Computed values

* Sc6CuAuAl4 (I4/mmm): HSE06 (remark: doubtful: the cell and its end members may not have kept one structure) mixing enthalpy with respect to P4/mmm Sc3CuAl2 and P4/mmm Sc3AuAl2 -3.794 meV/atom